Calculated properties

formula & symmetry & case & theory & remark & result \\
\hline
ZrAuGa & F-43m & - & PBEsol & - & C44 66.39 GPa; Poisson's ratio (Hill) 0.323; longitudinal wave velocity of the polycrystalline aggregate 4.515 km/s; transverse sound velocity v_t of the polycrystalline aggregate 2.311 km/s; θ_D from elastic constants 283.7 K \\
LaPt2AgSi2 & P-3m1 & - & PBEsol & - & bulk modulus 137 GPa \\
AlMg2Ca3 & P4/mmm, tetragonal & - & PET-MAD-S 1.6 (machine-learned potential) & without LO-TO splitting & highest Γ-point phonon frequency 214 cm^-1 \\
Rh2Zr2AsP & P-4m2, tetragonal & - & SevenNet-0 (machine-learned potential) & - & bulk modulus 145 GPa \\
Au3In2As5 & R3m, rhombohedral & - & HSE06 & - & formation energy per atom 0.12 eV/atom \\
WLiRbO4 & I-4, tetragonal & - & r2SCAN & - & conduction-band effective mass 0.72 m_e \\
AlCd3ScO6 & R3m, rhombohedral & at 16 GPa & r2SCAN & - & softest optical mode frequency at q = 0 (negative if unstable) -46.82 cm^-1 \\
IrLiRb2Br6 & P-3m1, trigonal & -2.4% biaxial strain in the (11-20) plane & r2SCAN & - & static k value 7.5 \\